DFT results

When Cu3WAsSe3 (Cmm2) (no spin) is calculated with r²SCAN, the formation energy is -0.2 eV atom⁻¹.
When Hf7Ge16SiO48 (P2) is calculated with r²SCAN, the formation energy is -2.4 eV atom⁻¹.